DFT results

[DFT (r2SCAN)] Zn5Pt (space group P-62m, hexagonal): small-sphere absorption in water over the 400–700 nm range = 14 μm²/μm³, small-sphere absorption in water over the 700–1350 nm range = 3.4 μm²/μm³
[DFT (r2SCAN)] Sn2Ti4N (space group Pbam, orthorhombic): small-sphere absorption in water over the 400–700 nm range = 16 μm²/μm³, small-sphere absorption in water over the 700–1350 nm range = 4.8 μm²/μm³
[DFT (r2SCAN)] NbSe4 (space group P4/mcc): small-sphere absorption in water over the 400–700 nm range = 7.7 μm²/μm³, small-sphere absorption in water over the 700–1350 nm range = 6.4 μm²/μm³
[DFT (r2SCAN)] AuCa3O (space group Pm-3m, cubic): small-sphere absorption in water over the 400–700 nm range = 36 μm²/μm³, small-sphere absorption in water over the 700–1350 nm range = 15 μm²/μm³
[DFT (r2SCAN)] Al2Pd4ZrHf (space group P-6m2, hexagonal): small-sphere absorption in water over the 400–700 nm range = 12 μm²/μm³, small-sphere absorption in water over the 700–1350 nm range = 9.6 μm²/μm³
[DFT (r2SCAN)] Ag5IrSc6 (space group Cmmm, orthorhombic): small-sphere absorption in water over the 400–700 nm range = 25 μm²/μm³, small-sphere absorption in water over the 700–1350 nm range = 9.2 μm²/μm³
[DFT (r2SCAN)] Au6Ge2Sb (space group C2/m, monoclinic): small-sphere absorption in water over the 400–700 nm range = 9.9 μm²/μm³, small-sphere absorption in water over the 700–1350 nm range = 2.0 μm²/μm³
[DFT (r2SCAN)] PdRh5Sc6 (space group Immm, orthorhombic): small-sphere absorption in water over the 400–700 nm range = 23 μm²/μm³, small-sphere absorption in water over the 700–1350 nm range = 6.5 μm²/μm³